| Formula | Symmetry | Theory | Result |
|---|---|---|---|
| Pd2In2Al | P-3m1 | r²SCAN | N(EF) 0.24 per eV per atom |
| Na2Mg3Cl8 | R-3m | r²SCAN | energy separation ΔE to the next valence band 0.00 eV |
| monoclinic CaCd2TeO6 | P21/c | r²SCAN | mn* at 13° to the bc-plane normal 0.31 m0; me* perpendicular to that axis 0.30 m0 |
| tetragonal TaMoGa | I4mm | r²SCAN | optical absorption per unit volume of a small spherical particle in water between 400 and 700 nm 8.7 μm²/μm³; optical absorption per unit volume of a small spherical particle in water between 700 and 1350 nm 3.1 μm²/μm³ |